First-principles data

Ba2SrNbO5(OH) (P1) by evGW0 => calculated Eg 5.98 eV